* LiTiPdAl (space group F-43m): vdW-DF-cx calculated band gap 0.78 eV
* Ba₂MnZn₂As₂O₂ (space group I4/mmm), ε_biax = -1% in the (001) plane: PBEsol+DMFT calculated band gap 0.66 eV
* ZnRuGa (space group Pmmm): HSE06 calculated band gap 0.00 eV
* Ca₅VO₆ (space group C2/m): HSE06 (remark: not the ground state) calculated band gap 2.77 eV
* Ti₂Cu₃Ga (space group P4/mmm), in the unit cell of Ti₂Ru₃Ga: LDA calculated band gap 0.00 eV
* Ca₆Ni₃Pd₂Rh (space group Immm): r2SCAN calculated band gap 0.00 eV
* delafossite YCuO₂ (space group R-3m): GW (G0W0@r²SCAN) calculated band gap 3.62 eV; vs expt.: YCuO2 (phase not stated): optical gap 3.5 eV
* Rb₃K₃TeS₂Se₃ (space group R3), -0.75% uniaxial strain parallel to [1-100]: HSE06 calculated band gap 1.79 eV
* PbLa₂TiO₆ (space group R-3): r2SCAN calculated band gap 2.38 eV
* ordered Hf₀.₅Ti₀.₅SeTe (space group P-3m1), +1.5% uniaxial strain parallel to [11-20]: r²SCAN+D3(BJ) calculated band gap 0.00 eV
* SnSi7 (space group Pmm2), at 1.5 GPa: HSE06 calculated band gap 0.81 eV
* ordered SrZr₀.₅Ti₀.₅O₃ (space group C2/m): SCAN+rVV10 calculated band gap 3.10 eV